First-principles data

Task: estimate the DFT-HSE06 result for phosphorus-site silicon in ZB indium phosphide (charge 0, spin 1/2, about Cs symmetry, nucleus: In with 4 P at 2.56 to 2.57 Å, 6.47 Å from the atom with the most spin, mean of 2 alike) (remark: sensitive to the k-mesh; the isotropic part lacks core polarization).
Answer: A_iso(¹¹⁵In) -26.1 MHz and anisotropic ¹¹⁵In hyperfine interaction constant b (A∥ = a + 2b) 7.37 MHz

Task: estimate the LAK on r2SCAN geometries result for an O atom (of a hydroxyl; neighbours Ga at 1.93 Å (which has 5 O), Ga at 2.09 Å (4 O); H at 0.973 Å; 0.97 Å from the defect) at interstitial H (charge -1; as a hydroxyl; nearest metals Ga at 2.4 Å, Ga at 2.5 Å, Ga at 2.6 Å, Ga at 2.8 Å and Zn at 3.0 Å) in non-crystalline Ga-Zn oxide of metal composition Ga:Zn = 2:1 (remark: such values missed their lab check; a learned potential made the glass; metals trap two of the electrons; includes a lasting rearrangement of the glass).
Answer: ¹⁷O QCC (C_Q) -5.93 MHz and EFG tensor asymmetry 0.41

Q: What does r2SCAN+rVV10 on rescaled rev-vdW-DF2 geometries give for an interstitial H atom beneath the Al3Ti(110) surface with Al termination (H in its lowest-energy position at 2.15–5 Å depth, 1.4 atoms nm⁻²) (remark: the same calculation in rev-vdW-DF2 missed its lab check on pure metals)?
A: The absorption energy per H atom with respect to H2 gas (negative when exothermic) is 0.08 eV and the E_rel with respect to H_ads is 0.25 eV.

Task: estimate the RPBE//r2SCAN+rVV10 result for the reaction O-H* + Ga(NMe2)3 → O-Ga(NMe2)2* + HNMe2 (first ligand exchange) on hydroxylated monoclinic HfO2(-111), with 2.3 terminal OH and 2.3 bridging OH per nm² (1.31 nm² cell) (remark: not checked against measurements; the reference surface relaxed to a lower form; the surface rearranged as it relaxed).
Answer: pre-reaction adsorption energy, negative when bound -0.42 eV, net reaction energy including product desorption, from separated reactants to separated products -0.90 eV, reaction energy to the adsorbed product state, referenced to the separated reactants, before desorption -0.88 eV and energy of desorption of the gaseous product -0.03 eV

Task: estimate the HSE06 on r2SCAN+rVV10 geometries result for HfO2 (polar orthorhombic Pca2₁) doped with Gd on 6.25% of the cation sublattice and charge-balanced by vacancies on 1.56% of O sites (-3% biaxial strain relative to the polar phase's (111) plane, lowest-energy orientation for this phase, one Hf30Gd2O63 SQS cell) (remark: not checked against measurements; 4f levels left out).
Answer: computed Eg (counting any defect levels) 5.5 eV

Task: estimate the DD-PBE0 on HSE06 geometries result for the divacancy in cubic diamond (carbon) (charge -1, spin 1/2, about Cs symmetry, nucleus: C with 4 C at 1.54 to 1.55 Å, 2.46 Å from the atom with the most spin, mean of 4 alike) (remark: may be spin-contaminated).
Answer: ¹³C isotropic hyperfine parameter a_iso 26.6 MHz, dipolar ¹³C hyperfine coupling constant T (A∥ = a_iso + 2T) 3.47 MHz and net spin within the atom's Voronoi cell 0.027 electrons

Task: estimate the B3LYP-D4/C-PCM result for the oxidation of the Ge–Si bond in the SiGe cluster model GeH2(OH)-SiH3 by ClO⁻ in water (stepwise oxidation mechanism, 3 additional explicit waters, etchant concentration 1 mol/L) (remark: this method missed its lab check; only the oxidant's O transfer was searched, and its Cl transfer may be much faster; ωB97M-V's barriers for Ge and SiGe are far above those from measured etch rates).
Answer: Gibbs free energy increase at 25 °C between the two points that define the ωB97M-V barrier 51.4 kJ mol⁻¹

Task: estimate the harmonic transition-state theory on RPBE//rev-vdW-DF2 result for the reaction Si3H8* → SiH3SiHSiH3* + H* on Si-terminated NiSi2(111) precovered with 1.7 PF3 per nm² (1.15 nm² cell) (remark: the reactant is unbound in this method, so this means little).
Answer: log10(k1/s⁻¹), forward step, T = 200 °C 5.3, log10(k1/s⁻¹), forward step, T = 300 °C 6.5 and log10(k1/s⁻¹), forward step, T = 400 °C 7.4

Q: What does RPBE ΔSCF on r2SCAN+rVV10 geometries give for an O atom (in CO; bonded to C; one of 2 alike) of the adsorbed product of the step Co(C5H5)(CO)* → Co(C5H5)* + CO* (earlier: CoCp(CO)2 dissociates at its bond to CO) on adsorbate-free Co(0001) (surface coverage 1.19 nm⁻²) (remark: not checked against measurements; the product may have lower forms)?
A: The EB(O 1s) plus adsorbate-free surface work function, minus EB of O bonded to C in gaseous CoCp(CO)2 is -2.12 eV.

Q: What does HSE06 on r2SCAN geometries give for an In atom (bonded to 4 O; 3.74 Å from the defect) at an O vacancy holding one H (charge +1; as H on metal; the missing O was bonded to 2 Ga and 1 Zn; nearest metals Ga at 1.8 Å, Zn at 2.2 Å, Ga at 2.9 Å, Zn at 3.1 Å and Zn at 3.2 Å) in amorphous mixed oxide of indium, gallium and zinc in the atomic proportions 1:1:2 (remark: such values missed their lab check, which had only other elements; a learned potential made the glass; includes a lasting rearrangement of the glass; the sign means little, as η is near 1)?
A: The ¹¹⁵In NMR quadrupolar coupling parameter C_Q is 283 MHz.

Q: What does HSE06+D3(BJ)//r2SCAN+rVV10 give for an adsorbed Ag monomer on the p(2×2) buckled-dimer phase of clean Si(100) (remark: the same calculation in r2SCAN+rVV10 missed its lab check on metal adatoms; D3's coefficients switch near this geometry)?
A: The energy of adsorption from the free atom (negative for stable adsorption) is -2.548 eV.

Task: estimate the DFT-r2SCAN result for substitutional cadmium in tantalum (Im-3m) (remark: not checked against measurements).
Answer: dissolution energy of Cd, referenced to bulk Cd 0.66 eV

Q: What does RPBE ΔSCF on r2SCAN+rVV10 geometries give for an N atom (in C2H6N; bonded to 2 C, and to 2 W of the surface) of the adsorbed product of the step Ta(NMe2)5 → Ta(NMe2)4* + NMe2* on bare W(110) (coverage 0.88 per nm²) (remark: not checked against measurements; the product may have lower forms)?
A: The core-level N 1s binding-energy shift (relative to N bonded to 2 C and Ta in gaseous Ta(NMe2)5, a mean over 5 such atoms, after adding the adsorbate-free surface's work function) is 0.66 eV.

Task: estimate the DFT-r2SCAN result for heavily tin-doped BAs (F-43m, 1.1×10²¹ dopant atoms/cm³ on 3.12% of the boron sites) (r2SCAN cell size and shape kept as before doping, periodically spaced neutral dopants, local point group -43m) (remark: not checked against measurements).
Answer: mean nearest-neighbour distance of tin 2.426 angstrom, deviation of the tin position from the ideal site 0.00 angstrom and average first-nearest-neighbor (1NN) distance at the host site prior to substitution 2.072 angstrom

Task: estimate the optB88-vdW on rev-vdW-DF2 geometries result for an ordered monolayer of the amine C4H11N (R-NH2 → RNH2*, R = butyl) on uncovered (0001) surface of the hexagonal phase of La2O3 (2.99 molecules per square nanometre, with 2 in the computational cell) (remark: this kind of calculation missed its lab check; such changes were mostly too negative).
Answer: Φ_coated − Φ_uncoated (step in E_vac at zero band bending) -1.18 eV

Q: What does DFT-r2SCAN give for a pair made of sulfur-site nitrogen and molybdenum-site tungsten in molybdenite (molybdenum disulfide) (P63/mmc) (2H structure, lattice parameters fixed at measured values, net charge -1)?
A: The q_Bader(S) averaged over 2 atoms 4.0 Å from the defect center is -0.65 e and the q_Bader(Mo) for one atom 4.1 Å from the defect center is 1.24 e.

Q: What does r2SCAN+rVV10//rev-vdW-DF2 give for the reaction Ti(N(CH3)2)2Cl2* + Si* → Ti(N(CH3)2)2Cl* + SiCl* on Si-terminated C54-TiSi2(111) precovered with 8.8 Si per nm² (periodic surface cell of 1.82 square nanometres) (remark: the same calculation in rev-vdW-DF2 missed its lab check on clean surfaces' barriers; the search may have missed a lower arrangement of the layer; the barrier may be too low, as DFT didn't follow the whole path; it binds differently on the clean surface; the clean surface's cell may differ in width)?
A: The transition-state energy relative to that on the clean surface, both referenced to the gas phase is 0.12 eV.

Q: What does r2SCAN on HSE06 geometries give for a pair made of aluminum-site zinc and a vacancy on the aluminum sublattice in wurtzite aluminum nitride (charge 0, spin 1, about Cs symmetry, nucleus: Al with 4 N at 1.85 to 1.90 Å, 4.66 Å from the atom with the most spin, mean of 2 alike) (remark: the ground state is unsure; may be spin-contaminated)?
A: The ²⁷Al nuclear quadrupole coupling constant (NQCC) is 3.13 MHz and the net spin within the atom's Voronoi cell is -0.001 electrons.

Task: estimate the DFT-r2SCAN result for N on O's site with added H near the interface of amorphous Al2O3 on amorphous InGaZnO4 (0.6 Å into the amorphous InGaZnO4 from interface 2) (remark: one site in one model; includes a wider rearrangement of the stack; not checked against measurements).
Answer: energy to release H to an interstitial site 4.7 Å into amorphous InGaZnO4, Fermi level at the CBM of amorphous InGaZnO4 1.02 eV

Task: estimate the rev-vdW-DF2 result for a lone Re adatom on an octahedrally coordinated (1T) HfS2 monolayer (remark: the same calculation in r2SCAN+rVV10 missed its lab check on barriers).
Answer: ΔE_hop, easy direction 0.708 eV

Q: What does r2SCAN+rVV10//rev-vdW-DF2 give for the reaction NbBr5* + H* → NbBr4* + HBr* on Si-terminated NbSi2(10-12) precovered with 9.8 H per nm² (periodic surface cell of 1.53 square nanometres) (remark: the same calculation in rev-vdW-DF2 missed its lab check on clean surfaces' barriers; the barrier may be too high, as the path starts above the reactants' lowest state; the saddle has no imaginary mode on a rigid slab; the layer rearranges into a higher form than its reference, and a lower one may exist; the clean surface's value is doubtful)?
A: The transition-state energy relative to that on the clean surface, both referenced to the gas phase is 1.89 eV.

Task: estimate the harmonic transition-state theory on RPBE//rev-vdW-DF2 result for the reaction Ru(EtCp)2* + O* → Ru(cyclo[C(CHCH3)CHCHCHCH])(EtCp)* + OH* on Ru(0001) (remark: an adsorbate's ring lies on the surface, and has nearly left its metal; no saddle, and the path may rise further).
Answer: log10 of the reverse rate coefficient in s⁻¹ per surface site at 300 °C, for unit coverages of the reacting species -2.3

Q: What does DFT-HSE06 give for N on O's site next to N on O's site in α-quartz GeO2 (P3121) (charge -1, spin 1/2, about C1 symmetry, nucleus: N with 2 Ge at 1.81 Å, part of the defect and with the most spin) (remark: this charge is never the stable one)?
A: The a_iso(¹⁴N) is 27.0 MHz, the ¹⁴N anisotropic hyperfine constant b (A∥ = a + 2b) is 39.6 MHz, the CQ(¹⁴N) is -3.90 MHz, the asymmetry parameter of the electric-field-gradient (EFG) tensor is 0.89, the net spin within the atom's Voronoi cell is 0.852 electrons and the PAW-sphere s spin population of the atom is 0.020 electrons.

Task: estimate the r2SCAN+rVV10 result for the reaction H2S(g) → SH* + H* (dissociative adsorption; SH goes to the Ga atom and H to the As atom) at two bonded surface atoms (bare Ga and bare As) on clean GaAs (110) (1.35 nm² simulation cell) (remark: this method missed its lab check on barriers).
Answer: activation barrier from the adsorbed state 0.98 eV, transition-state energy relative to the separated reactants 0.12 eV and reverse barrier 1.07 eV

Q: What does DFT-r2SCAN give for a Zn atom (bonded to 4 O; 2.91 Å from the defect) at an O vacancy with one H 3.6 Å away (charge -1; as H on metal; the missing O was bonded to 1 Ga and 3 Zn; the metals nearest to the vacant site are Zn at 1.2 Å, Ga at 1.6 Å, Zn at 2.4 Å, Ga at 3.0 Å and Ga at 3.5 Å) in amorphous mixed oxide of indium, gallium and zinc in the atomic proportions 1:3:2 (remark: such values missed their lab check; a learned potential made the glass; metals trap two of the electrons, and in HSE06 such forms are almost never as stable as charge +1)?
A: The ⁶⁷Zn NMR quadrupolar coupling parameter C_Q is 48.2 MHz and the EFG tensor asymmetry is 0.67.

Q: What does DFT-HSE06 give for gallium-site beryllium in β-gallium oxide (C2/m) (Wyckoff letter i, multiplicity 4, bonded to 4 O, mean bond length 1.85 Å) (remark: this charge state isn't settled)?
A: The shortest Be–O bond length, q = +3 is 1.59 angstrom and the displacement of Be from the lattice site in charge state +3 is 1.68 angstrom.

Task: estimate the DD-r2SCAN + one-dimensional multiphonon theory with HSE06 coupling result for a pair made of silicon-site titanium and a vacancy on the silicon sublattice in 4H-silicon carbide (hexagonal and quasi-cubic Si sites, net spin 2 μB at charge 0 and 3 μB at charge -1, metastable configuration at charge 0) (remark: the same atoms are lower as another defect; may be a broken-symmetry spin state; the spin is unsure; the pair isn't bound at some charges; other routes probably dominate; such values missed their lab check badly, and real capture can be far faster).
Answer: direct non-radiative multiphonon capture cross-section for holes at 300 K, defect initially in charge state -1 2.6e-19 cm²

Task: estimate the DFT-r2SCAN result for an In atom (bonded to 6 O; 3.55 Å from the defect) at an O vacancy holding one H (charge -1; as H on metal; the missing O was bonded to 2 In, 1 Ga and 1 Zn; nearest metals Ga at 1.8 Å, In at 2.1 Å, In at 2.2 Å, Zn at 2.2 Å and In at 3.5 Å) in amorphous mixed oxide of indium, gallium and zinc in the atomic proportions 5:1:3 (remark: such values missed their lab check, which had only other elements; a learned potential made the glass; it may ionize in a larger cell; metals trap two of the electrons, and in HSE06 such forms are almost never as stable as charge +1).
Answer: ¹¹⁵In NMR quadrupolar coupling parameter C_Q -103 MHz and EFG tensor asymmetry 0.49

Q: What does optB86b-vdW on r2SCAN geometries give for Bi migration by the vacancy mechanism in Nb (Im-3m) (on Nb's site, paired with a vacancy of Nb) (remark: not checked against measurements)?
A: The migration barrier in all three dimensions is 0.90 eV, the highest transition-state energy among the impurity hops, referenced to the ground-state impurity–vacancy complex is 0.47 eV and the solute–vacancy binding energy (positive = attractive) is 0.55 eV.

Q: What does binary-encounter-Bethe (BEB) theory on G0W0 levels//ωB97X-D3(BJ) give for gaseous GaF3(NHMe2) (name: (dimethylamine)trifluorogallium) (remark: not checked against measurements)?
A: The kiz (Maxwellian, Te = 2 eV) is 7.1e-17 m³/s, the kiz (Maxwellian, Te = 3 eV) is 1e-15 m³/s, the kiz (Maxwellian, Te = 5 eV) is 9.8e-15 m³/s and the kiz (Maxwellian, Te = 10 eV) is 6.9e-14 m³/s.

Task: estimate the B3LYP-D4/C-PCM result for the second intermediate in the aqueous cleavage of the Zr-N bond of ZrF3-NH2 (a cluster model of the oxidised surface of a nitride of Zr) by HF2⁻ (3 further explicit waters, etchant at 1 mol/L, a path on which the metal first binds the new group; at this point: with the bond whole and a new group other than water on the metal).
Answer: Zr–N distance to the leaving group 2.376 angstrom

Q: What does ωB97X-D3(BJ) give for CoCl2 + SiH2Cl2 → Co(SiH2Cl)Cl3 (gas phase, oxidative addition)?
A: The activation entropy at 298 K and 1 bar (from separated reactants, sextet path) is -136.0 J/(mol K) and the zero-point contribution to the activation enthalpy (from separated reactants, sextet path) is 0.6 kJ/mol.